We ran DFT (r2SCAN) on Ga₆SbBi₅ [No. 25] and found that its DOS near E_F (about ±0.4 eV) is 0.071 states/eV per atom. We ran PBE+D3 on the (100) surface of Hg5STe4 [Imm2] (4.5 Å film) and found that its theoretical energy band gap is 1.73 eV. We ran DFT (PBE) on Zr₃O [No. 167] and found that its DOS near E_F (about ±0.4 eV) is 0.623 states/eV per atom. We ran PW91 on NbTa₂C₃ [No. 12] (remark: doubtful: it includes the strain energy of another functional's geometry) and found that its formation energy from the elements is -0.69 eV per atom. When the (11-20) surface of MoP [P-6m2] (8.0 Å film) is calculated with DFT (r2SCAN), the work function Φ is 4.54 eV. When wurtzite mercury sulfide is calculated with hybrid DFT (HSE06), the theoretical lowest direct bandgap is 0.393 eV. Experimentally, HgS (red HgS, P3121) has a band gap of 2.1 eV. When ScSiGeNbO₈ [No. 119] is calculated with PBE0 (remark: doubtful: it includes the strain energy of another functional's geometry), the mixing energy relative to ScSi₂NbO₈ and ScGe₂NbO₈ in the I4̄m2 structure is 3.144 meV/atom. We ran HSE06@PBE on a (010) film of InGaAlAs3 (about 10 Å thick ({100} on the underlying tetragonal axes), with P for the outermost As) and found that its electron affinity χ is 4.03 eV. We ran DFT (PBEsol) on the (100) surface of TaNbN2 [Imm2] (5.8 Å film) and found that its work function Φ is 4.81 eV. We ran DFT (r2SCAN) on a neutral In vacancy (site 2 of 3) in InAlAs2 [P1] (24-atom cell) and found that its average outward displacement of the defect's nearest neighbors is -0.248 Å and its max. displacement of host atoms is 0.312 Å. We ran AM05 on the (100) surface plane of HInO₂ [No. 31] (8.2-Å-thick slab) (remark: doubtful: it includes the strain energy of another functional's geometry) and found that its surface energy per unit area is 1.31 J/m². We ran DFT (PBE) on NbLiS₃ [No. 161] (remark: doubtful: the cell is unstable against strain in DFT) and found that its c11 is 78.17 GPa, its c12 is 30.75 GPa, its c13 is 28.72 GPa, its c33 is 77.54 GPa and its c44 is -3.70 GPa. We ran DFT (PBE) on the (112̄0) surface plane of ZnCdMgO₃ [No. 156] (6.7-Å-thick slab) and found that its average nearest-neighbor distance is 1.965 Å, its distance between the top and bottom atomic planes of the slab is 5.553 Å and its min. internuclear distance is 1.867 Å. We ran DFT (LDA) on the (112̄0) surface plane of AlGaN₂ [No. 156] (6.3-Å-thick slab) (remark: doubtful: it includes the strain energy of another functional's geometry) and found that its surface energy per unit area is 2.33 J/m². When fluorine substituting for oxygen (F_{O}) in Ti₂BaAs₂O [No. 123] (1-in-4 replacement) is calculated with DFT (PBE), the DOS near E_F (about ±0.4 eV) is 0.630 states/eV per atom. When the (110) surface plane of chalcopyrite copper indium telluride (6.5-Å-thick slab) is calculated with DFT (PBE), the electron affinity χ is 4.51 eV. When a neutral N vacancy (site 2 of 3) in Sc4InN5 [R-3m] (30-atom cell, from the pure elements) is calculated with DFT (PBEsol), the ΔE_f is 1.79 eV. We ran DFT (PBEsol) on phosphorus substituting for carbon (P_{C}) in Zr₂HfCN₂ [No. 164] (1-in-4 replacement) and found that its length of lattice vector a is 3.276 Å, its cell parameter along the c axis is 8.005 Å, its average distance from the dopant site to its 6 nearest neighbors is 2.437 Å and its ΔV_atom/V_atom is 3.393 %. When Li₃NaC₄ [No. 25] is calculated with DFT (PBE), the crystal density is 1.413 g cm⁻³, the average nearest-neighbor distance is 1.783 Å, the length of lattice vector a is 3.813 Å, the b-axis length is 4.979 Å, the cell parameter along the c axis is 5.684 Å and the mean Li–neighbor distance (7 nearest neighbors) is 2.455 Å. When the (010) surface plane of GaAl₂Li₃O₆ [No. 12] (12.8-Å-thick slab) is calculated with PET-OMat-S+D3(BJ) (machine-learned potential), the surface energy per unit area is 2.41 J/m². We ran SevenNet-0 (machine-learned potential) on the (001) surface plane of B20 AlPt [No. 198] (9.7-Å-thick slab) and found that its surface energy per unit area is 0.99 J/m². We ran DFT (PBEsol) on the (112̄0) surface plane of TiRbCsF₆ [No. 156] (9.1-Å-thick slab) and found that its ionisation energy is 7.92 eV. When Ge₂SnSi₃N₈ [No. 5] is calculated with SevenNet-l3i5 (machine-learned potential), the incompressibility is 204 GPa. When the (010) surface of B3SbAs2 [Imm2] (15.7 Å film) is calculated with DFT (PBEsol) (remark: doubtful), the work function Φ is 4.80 eV.